According to PET-OMat-S (machine-learned potential), Fe3Co2Pt in P-3m1, #164 (+2.25% shear deformation between [11-20] and [0001]) has an elastic strain energy of 0.484 meV per atom and a shear stress σs of 0.623 GPa.

According to DFT-PBE, Ga4P3F3 in C2 has a formation energy per atom of -1.04 eV per atom.

At the DFT-r2SCAN level, laffittite (AgHgAsS3) (-0.8% (010) biaxial strain) shows a largest S–ligand distance in the first coordination shell of 2.944 Å and a strain along the (010) plane normal of 0.629 %.

According to DFT (LDA), Au2O3I in R-3m, #166 (pressurized to 12 GPa) has a DOS within ~0.4 eV of EF of 0.665 states/eV per atom.

According to DFT-r2SCAN, Cs3LuBr6 in Fm-3m has a CBM effective mass of 0.39 mₑ.

According to DFT-PBEsol, Pb2Cd in I4/mmm, #139 has a calculated density of 10.68 g/cm3, a mean nearest-neighbour distance of 3.226 Å, a lattice parameter a of 3.518 Å, a unit-cell parameter c of 13.23 Å and an average of the 10 shortest interatomic distances from the Cd site of 3.284 Å.

At the LAK level, Sn3Si2C3 in Amm2 (at 9 GPa) shows a DOS within ~0.2 eV of EF of 0.338 states/eV per atom.

According to DFT-PBE, Sc2In3GaN6 in Cm, #8 (remark: doubtful) has a mh* (harmonic average over directions) of 0.495 mₑ.

According to LDA+U, Li6ZnO4 in P42/nmc, #137 has a CBM effective mass of 0.58 mₑ.

According to HSEsol, Al2InGa3N3As3 in P31m has a theoretical band gap Eg of 0.00 eV.

According to DFT-PBEsol, PbAl2TiO6 in P4/mmm has a formation energy per atom of -2.31 eV per atom.

At the DFT-PBE level, PdCoB2 in P21/m shows a DOS within ~0.2 eV of EF of 0.486 states/eV per atom.

According to SevenNet-l3i5 (machine-learned potential), Mg3InAlO6 in R3m, #160 has a softest optical mode frequency at q = 0 (negative if unstable) of 63.81 cm⁻¹.

At the PET-OMAD-S (machine-learned potential) level, ZrTiO4 in Cmmm, #65 (ε_[010] = +0.75%, uniaxial) shows an elastic strain energy of 0.762 meV per atom and a uniaxial stress σ (positive in tension) of 2.826 GPa.

According to r²SCAN+rVV10, InGaSSe in R3m (remark: doubtful: it includes the strain energy of another functional's geometry) has a formation energy per atom of -0.69 eV per atom.

At the MACE-MPA-0 (machine-learned potential) level, RuNb2WC4 in Pmm2 shows a softest optical mode frequency at q = 0 (negative if unstable) of 72.16 cm⁻¹.

According to MACE-MPA-0+D3(BJ) (machine-learned potential), Li2TaPO6 in P4/m, #83 has a cell volume per atom of 9.6 Å^3/atom.

At the DFT-PBE level, Ta2WMoSi8 in Cmm2 (-1% biaxial strain in the (100) plane) shows a DOS within ~0.4 eV of EF of 0.238 states/eV per atom, an elastic strain energy of 4.781 meV per atom and an average of the two in-plane principal stresses (tension taken as positive) of -5.479 GPa.

At the SevenNet-0 (machine-learned potential) level, HfNiTi2Si4 in P4/mmm, #123 (remark: doubtful: it relaxed to a cell whose proportions differ from the given one's by over 8%) shows a formation energy per atom of -0.50 eV per atom.

At the PET-OMAD-S (machine-learned potential) level, TaNb2CN2 in Immm (remark: without LO-TO splitting) shows a top zone-centre optical mode of 704 cm⁻¹.

According to DFT-PBEsol, Ba2HfZrO6 in P4/mmm, #123 (remark: without LO-TO splitting) has a top zone-centre optical mode of 734 cm⁻¹.

At the MACE-MPA-0+D3(BJ) (machine-learned potential) level, Be2Zn3S3Se2 in R3m shows a formation energy per atom of -0.81 eV per atom.

At the PBEsol0 level, Pb2ZrTiO6 in Pmm2, #25 (+3.6% (001) biaxial strain) shows a theoretical Eg^dir of 4.338 eV.

At the DFT-PBEsol level, B3Al3N5P in P3m1, #156 shows a DOS within ~0.4 eV of EF of 0.065 states/eV per atom.

According to DFT-r2SCAN, Ga4Cl7 in R-3m, #166 (pressurized to 4 GPa) has a theoretical Eg^dir of 3.501 eV.

According to PET-OMAD-S (machine-learned potential), Ge4SSe3 in P4/mmm, #123 has a G_VRH of 31.58 GPa, an isotropic Young's modulus in the Voigt–Reuss–Hill (VRH) scheme of 81.35 GPa, an elastic modulus C11 of 105.9 GPa, an elastic modulus C12 of 71.27 GPa, an elastic modulus C13 of 13.63 GPa and an elastic modulus C33 of 166.7 GPa.

According to DFT-r2SCAN, γ'-MoC has a formation energy per atom of -0.10 eV per atom. Experiment gives MoC (phase not stated) a formation enthalpy of -2 kcal/mol (298 K).

At the DFT-r2SCAN level, Cd2Hg2S3Te in P3m1, #156 shows a formation energy per atom of -0.44 eV per atom.

According to PET-MAD-S 1.6 (machine-learned potential), WSnTe4 in P3m1, #156 (remark: doubtful: it includes the strain energy of another functional's geometry) has a formation energy per atom of 0.06 eV per atom.

According to DFT-PBE, a two-dimensional (2D) nanosheet of ScFeCl6 (+2% in-plane biaxial strain) has a magnetic moment of 0.62 μB/atom.

At the DFT-r2SCAN level, AgWO3 in Pm-3m, #221 shows a cell volume per atom of 11.9 Å^3/atom.

At the DFT-r2SCAN level, ScAlN2 in P3m1, #156 (+3% equibiaxial strain in (0001), other strain components zero) shows an elastic strain energy of 25.49 meV per atom and an average of the two in-plane principal stresses (tension taken as positive) of 10.63 GPa.